Formula, Space group, Functional, Remark, Result
Y3ScIn2, "Cmmm, No. 65", r2SCAN, -, magnetic moment 0.00 μ_B/atom
Mg3Ni, "P42/mnm, No. 136", r2SCAN, -, volume-normalized absorption cross section of a small nanosphere in water (400–700 nm) 15 μm²/μm³; volume-normalized absorption cross section of a small nanosphere in water (700–1350 nm) 6.1 μm²/μm³
HfZrMnCo, "P4mm, No. 99", r2SCAN, -, average Hf Bader charge 1.05 e; average Zr Bader charge 1.13 e; average Mn Bader charge -0.85 e; average Co Bader charge -1.33 e
DyCuSn, "P63mc, No. 186", r2SCAN, -, volume-normalized absorption cross section of a small nanosphere in water (400–700 nm) 13 μm²/μm³; volume-normalized absorption cross section of a small nanosphere in water (700–1350 nm) 2.7 μm²/μm³
LaIrAuSn2, "P21/m, No. 11", r2SCAN, -, 5d orbital population per Au atom (occupied states) 9.6; mean energy of the filled gold 5d states measured from the Fermi level -4.89 eV; 5s orbital population per Sn atom (occupied states) 1.4; mean energy of the filled tin 5s states measured from the Fermi level -7.84 eV; 5p orbital population per Sn atom (occupied states) 2.7; mean energy of the filled tin 5p states measured from the Fermi level -3.20 eV
Na2Zn3F8, C2/m, r2SCAN, -, stiffness coefficient c44 23.8 GPa; stiffness coefficient c55 21.7 GPa; stiffness coefficient c66 12.2 GPa; stiffness coefficient c15 -1.3 GPa; stiffness coefficient c25 -2.7 GPa; stiffness coefficient c35 -10.3 GPa
ordered W0.25Mo0.75Se0.5S1.5, "P-6m2, No. 187", r²SCAN+rVV10, -, bulk modulus K 57 GPa
Cs2RbBi, "P63/mmc, No. 194", r²SCAN+rVV10, -, 6p orbital population per Bi atom (occupied states) 4.7; centroid of the occupied Bi 6p PDOS (E_VBM = 0) -0.40 eV
YAl2N3, Cmc21, r²SCAN shifted to the HSE06 gap, -, index of refraction along a at a wavelength of 589 nm 2.27; refractive index for 589 nm light polarised parallel to the b-axis 2.24; nc(589 nm) 2.23
YPdPt2, P4/mmm, r2SCAN, -, density of states at the Fermi level with spin-orbit coupling 0.65 per eV per atom
SrCaMnSe3, "Cmcm, No. 63", r²SCAN+rVV10, elastically unstable, stiffness coefficient c44 -12.6 GPa; stiffness coefficient c55 29.2 GPa; stiffness coefficient c66 35.1 GPa
Sr3TlBi2, Immm, r²SCAN+rVV10, -, average volume per atom 35.9 Å3/atom